monoclinic RbKIn2I4 (P2/m) by r2SCAN+rVV10 => me*[001] 0.35 m_0, electron effective mass along b 0.35 m_0, conduction-band effective mass along the bc-plane normal 1.2 m_0
tetragonal La4O4BrCl3 (P4mm) by r2SCAN => electron effective mass in the ab plane 0.71 m_0, me*[001] 2.0 m_0
C10H6O2N2F6 (P-1) by r2SCAN+rVV10 => electron effective mass at 27° from [110] 1.4 m_0, electron effective mass at 12° from [11−1] 3.5 m_0, electron effective mass at 4° from [1−10] 20 m_0
rhombohedral KCoAsO4 (R-3) by r2SCAN+U => electron effective mass in the ab plane 0.43 m_0, me*[001] 0.59 m_0
KPb2PuBr8 (P2/m) by r2SCAN+rVV10 => me* along [101] 2.1 m_0
monoclinic K3La2NpS6 (C2/m) by r2SCAN+rVV10 => effective mass of electrons at an angle of 11° to the normal of the (100) plane 0.67 m_0, electron effective mass along b 0.78 m_0, electron effective mass at 11° from the c axis 0.79 m_0
triclinic GaAl3O6 (P-1) by r2SCAN => electron effective mass me* at 15° from a 0.36 m_0, me* at 18° from the (010) plane normal 0.39 m_0, electron effective mass at 31° from the c axis 0.40 m_0
Rb3Ta(O2)4 (I-42m) by r2SCAN => electron effective mass in the ab plane 2.6 m_0, me*[001] 0.82 m_0
LiAgYCl5 (C2/c) by r2SCAN+rVV10 => electron effective mass at 18° from the c axis 0.68 m_0, effective mass of electrons at an angle of 18° to the normal of the (100) plane 1.2 m_0, electron effective mass along b 2.0 m_0
triclinic PtC10N2H8Cl4 (P-1) by r2SCAN+rVV10 => electron effective mass at 2° from [10−1] 1.1 m_0, electron effective mass at 18° from [1−11] 2.1 m_0, electron effective mass at 13° from [110] 4.9 m_0
orthorhombic VF5 (Pnma) by r2SCAN+rVV10 => effective electron mass in the a direction 2.4 m_0, me*[001] 5.2 m_0
orthorhombic AgTeO2(NO3) (Pbcn) by r2SCAN => me*[001] 0.65 m_0, effective electron mass in the a direction 2.8 m_0, electron effective mass along b 22 m_0
monoclinic CdB12H12 (Cc) by r2SCAN+rVV10 => electron effective mass along b 2.1 m_0, conduction-band effective mass along the bc-plane normal 3.2 m_0, me*[001] 9.2 m_0
tetragonal NaAgPdCl6 (P42nm) by r2SCAN => electron effective mass in the ab plane 0.62 m_0, me*[001] 16 m_0
TlAg2TcCl8 (P-1) by r2SCAN+rVV10 => electron effective mass at 14° from [1−10] 1.4 m_0, effective mass of electrons at an angle of 22° to the normal of the ab plane 5.0 m_0, electron effective mass at 18° from [110] 41 m_0
K2NbBrCl6 (P1) by r2SCAN+rVV10 => electron effective mass at 2° from [1−10] 2.6 m_0, electron effective mass at 10° from [111] 7.9 m_0, electron effective mass at 15° from [01−1] 14 m_0
orthorhombic RbGeSbO5 (Pna21) by r2SCAN => me*[001] 0.37 m_0, effective electron mass in the a direction 0.40 m_0, electron effective mass along b 0.41 m_0
monoclinic Na3ScRh2O6 (C2/m) by r2SCAN => me* (⊥ ab) 1.8 m_0, effective electron mass in the a direction 1.9 m_0, electron effective mass along b 2.0 m_0
monoclinic CaCrO(AsO4) (C2/c) by r2SCAN+U => effective mass of electrons at an angle of 8° to the normal of the (100) plane 1.4 m_0, electron effective mass along b 1.9 m_0, electron effective mass at 8° from the c axis 4.9 m_0
NaSr3Be3(BO3)3F4 (R3m) by r2SCAN => electron effective mass in the ab plane 0.57 m_0, me*[001] 0.49 m_0
rhombohedral Ba4CoRe2O12 (R-3m) by r2SCAN+U => electron effective mass in the ab plane 2.0 m_0, me*[001] 3.5 m_0
Ca2GeSe4 (Pnma) by r2SCAN+rVV10 => electron effective mass along b 0.63 m_0, me*[001] 1.2 m_0, effective electron mass in the a direction 2.2 m_0
Li5PaO5 (C2/m) by r2SCAN => me*[001] 1.9 m_0, electron effective mass along b 2.9 m_0, conduction-band effective mass along the bc-plane normal 20 m_0
monoclinic Na3Ca(CO3)(PO4) (P21/m) by r2SCAN => effective mass of electrons at an angle of 4° to the normal of the ab plane 0.75 m_0, electron mass transverse to that direction 0.61 m_0
monoclinic KLiNbBr6 (C2/c) by r2SCAN+rVV10 => electron effective mass along b 4.2 m_0, effective electron mass in the a direction 4.8 m_0, me*[001] 36 m_0
Cs2MnO4 (Pnma) by r2SCAN+U => effective electron mass in the a direction 4.4 m_0, electron effective mass along b 5.7 m_0, me*[001] 15 m_0
triclinic LiVHP2O7 (P-1) by r2SCAN+U => electron effective mass at 18° from [10−1] 0.52 m_0, electron effective mass at 15° from [101] 0.56 m_0, me* at 10° from b 0.64 m_0
monoclinic AgCoIO6 (C2) by r2SCAN => effective mass of electrons at an angle of 7° to the normal of the ab plane 1.6 m_0, electron effective mass along b 1.6 m_0, electron effective mass me* at 7° from a 18 m_0
monoclinic Ta2CoIrSn2 (Pm) by r2SCAN => effective electron mass in the a direction 1.1 m_0, electron effective mass along b 1.7 m_0, me* (⊥ ab) 36 m_0
monoclinic CdOH (C2/m) by r2SCAN+rVV10 => electron effective mass at 18° from the c axis 0.26 m_0, effective mass of electrons at an angle of 18° to the normal of the (100) plane 0.53 m_0, electron effective mass along b 0.77 m_0
Na3P11 (Pbcn) by r2SCAN => me*[001] 1.8 m_0, electron effective mass along b 1.9 m_0, effective electron mass in the a direction 2.5 m_0
Ca2BN2H (Pnma) by r2SCAN => effective electron mass in the a direction 1.0 m_0, me*[001] 1.4 m_0, electron effective mass along b 1.8 m_0